DFT results

gaseous SBr⁺, triplet, cation of: sulfur monobromide / ωB97M-V//ωB97X-D3(BJ) (remark: the singlet is spin-contaminated, so the true gap is probably about twice this) / singlet energy relative to the triplet (without ZPE): 0.33 eV
gas-phase CO⁺ formation via e⁻ + Mo(CO)2(NH3) → Mo(CO)(NH3) + CO⁺ + 2e⁻ / B2GP-PLYP-D3(BJ)//ωB97X-D3(BJ) (remark: not checked against measurements; a ground state's spin is unsure) / thermochemical threshold E_th(0 K): 16.47 eV
methylated amorphous SiO2 (a model of SiOCH), with 2.8 Si-CH3 and 1.4 OH per nm², bis(acetylacetonato)dicarbonylruthenium adsorbed on a full inhibitor layer of bis(dimethylamino)dimethylsilane (bound by SiMe2(NMe2)2 + H* → SiC4H12N* + C2H7N; 0.7 per nm²), 1.45 nm² cell / transition-state theory on HSE06-D3(BJ)//r2SCAN+rVV10 (remark: not checked against measurements; one patch of a glass that a learned potential made; the slab may have a lower form; with estimated vibrations) / activation energy of non-dissociative desorption at 250 °C (Arrhenius): 0.79 eV / decadic logarithm of the molecular desorption rate constant in s⁻¹ at 150 °C: 9.3 / decadic logarithm of the molecular desorption rate constant in s⁻¹ at 250 °C: 11.1 / decadic logarithm of the molecular desorption rate constant in s⁻¹ at 350 °C: 12.3
substitution of NH3 for H2O in aqueous [Mn(NH3)2(H2O)4]²⁺ to form [Mn(NH3)3(H2O)3]²⁺ / PBE0-D3(BJ)/SMD//B3LYP-D4 with 12 explicit outer waters (remark: the same calculation in ωB97M-V/SMD missed its lab check; the method's mean absolute error on like measurements is 2.2 log units) / decadic logarithm of the complexation constant at 25 °C: 1.9